Simulation summary

Within DFT (r2SCAN), a (11-20) slab of NbAg2 (P6/mmm) is found to have an electron work function of 4.72 eV. Within r2SCAN+rVV10, a (101) slab of TmNiSn (Pnma) (spin-unpolarized) is found to have an electron work function of 3.45 eV. Within DFT (r2SCAN), a (110) slab of CaTi2O4 (Cmcm) is found to have an electron work function of 2.22 eV. A (11-22) slab of Dy5Pb3N (P6_3/mcm) was studied in r2SCAN+rVV10, where its electron work function equals 3.55 eV. A (01-15) slab of TiNb2C2 (R-3m) was studied in DFT (r2SCAN), where its electron work function equals 4.27 eV. Within DFT (r2SCAN), a (112) slab of Mn2AlSi (I4/mmm) is found to have an electron work function of 4.58 eV. A (130) slab of post-perovskite calcium iridate was studied in DFT (r2SCAN), where its electron work function equals 3.74 eV. Within DFT (r2SCAN), the (211) surface of Ti2TaGe2 (P4/mbm) is found to have an electron work function of 4.23 eV.